Calculated properties

[DFT (LDA)] AuCuSnBi [P3m1], (11-20) surface, 6.5 Å film: calculated band gap E_g = 0.0 eV
[DFT-PBEsol] Y5RuAg4, (101) film, ~10 Å thick, indexed on the ordered crystal's axes, outermost Ag replaced by Zn: calculated band gap E_g = 0.0 eV
[DFT (LDA)] Y2Zn8InGa [Immm, #71]: calculated band gap E_g = 0.0 eV
[hybrid DFT (HSE06)] Sr2CuGe2, (010) film, ≈9-Å-thick layer, indices in the ordered crystal's lattice basis: calculated band gap E_g = 0.0 eV
[hybrid DFT (HSE06)] TaO(110) surface [Pm-3m, #221], thickness t = 9.9 Å: calculated band gap E_g = 0.0 eV
[hybrid DFT (HSE06)] SrIr2In2 [I4/mmm], (100) surface, 9.0 Å film: calculated band gap E_g = 0.0 eV
[HSE12] Pt3TeS2Se3 [Cm, #8], sheet, 3 layers thick: calculated band gap E_g = 0.9 eV
[hybrid DFT (HSE06)] Zr3CoNi2Al3, (10-10) film, about 12 Å thick (on the ordered crystal's own axes), with Pt for the outermost Ni: calculated band gap E_g = 0.0 eV
[sX-LDA] In3Al2P3As2(100) surface [Imm2, #44], thickness t = 4.1 Å: calculated band gap E_g = 1.9 eV
[WC] Ti4C3O [Pm-3m, #221]: calculated band gap E_g = 0.0 eV
[HISS+SOC] AgCdAlTe3(010) surface [Cm, #8], thickness t = 6.6 Å: calculated band gap E_g = 2.0 eV
[HISS+SOC] Ba2PN3(001) surface [P-1, #2], thickness t = 6.3 Å: calculated band gap E_g = 1.3 eV